Task: estimate the r²SCAN on r²SCAN+rVV10 geometries result for a Br atom (bonded to Ga; accepting 2 H bonds from O; one of 3 alike) of intact adsorbed GaBr3 on hydroxylated α-Al2O3(0001), with 15.3 bridging OH per nm² (coverage 0.73 per nm²).
Answer: ground-state q_Bader(Br) -0.53 e, Bader atomic charge q(Br) in the core-hole final state, hole charge counted 0.15 e, adsorbate Bader electron gain in the core-hole state (overstates charge transfer) 0.14 and spread of the Br 3d5/2 initial-state shifts across like atoms (highest minus lowest) 0.26 eV

Q: What does r2SCAN give for Br diffusing interstitially in cobalt aluminide [Pm-3m, No. 221] (highest saddle point for 3D diffusion, Br coordinated by 2 Co and 3 Al, host Al displaced from lattice sites) (remark: run without spin, though r2SCAN would give the crystal moments)?
A: The partial charge on bromine from Bader analysis is -1.17 e and the QTAIM atomic basin volume of Br is 16.6 Å³.

Task: estimate the r2SCAN result for a Br interstitial (Br_i) in nickel monosilicide [Pnma, No. 62] (preferred site: substitutional Br_Si with a Si_Ni antisite and an off-lattice Ni, nearest neighbours of Br: 6 Ni, 3 Si).
Answer: partial charge on bromine from Bader analysis -0.39 e and QTAIM atomic basin volume of Br 17.3 Å³

Task: estimate the r2SCAN result for an extra Br atom in amorphous Ti42Si8N50 (in one cell, at the most stable site, with nearby atoms Ti 2.53, Ti 2.61, Ti 2.65, N 2.80, Ti 2.81 Å away) (remark: a most stable site has a host atom moved to another place, and a lower one may have been missed; a learned potential made the glass).
Answer: Br net atomic charge (Bader partitioning) -0.67 e, approximate partial volume of Br 7.9 Å³ and largest displacement magnitude among host atoms (on N) 4.31 Å